We ran r2SCAN+rVV10 on C₆HN₂OS₄ [No. 43] and found that its E_f is 0.13 eV atom⁻¹. When La2MgGaN [P4/mmm] is calculated with r2SCAN meta-GGA, the E_f is -0.84 eV atom⁻¹. We ran r2SCAN meta-GGA on Sr2NiSn3 [Fmmm] and found that its E_f is -0.54 eV atom⁻¹. We ran r2SCAN meta-GGA on MnZrAs [No. 62] and found that its E_f is -0.87 eV atom⁻¹. We ran r2SCAN meta-GGA on CaLaMg2Au4 [P4/mmm] and found that its E_f is -0.70 eV atom⁻¹. We ran r2SCAN meta-GGA on Ti₅La₄Ba₂O₁₈ [No. 160] and found that its E_f is -3.52 eV atom⁻¹. When AuCu3-type Pd₃Pu is calculated with r2SCAN meta-GGA, the E_f is -0.71 eV atom⁻¹. We ran r2SCAN+rVV10 on ordered Cs₀.₆Rb₀.₄Br [No. 12] and found that its E_f is -2.00 eV atom⁻¹. When FePd6Ag3 [P21/m] is calculated with r2SCAN meta-GGA, the E_f is -0.10 eV atom⁻¹. We ran r2SCAN meta-GGA on Sc2PtZn16 [R3m] and found that its E_f is -0.28 eV atom⁻¹. When Eu₂SrK₃O₆ [No. 12] is calculated with r2SCAN meta-GGA, the E_f is -2.39 eV atom⁻¹. We ran r2SCAN meta-GGA on AlIrV₆ [No. 200] and found that its E_f is -0.39 eV atom⁻¹.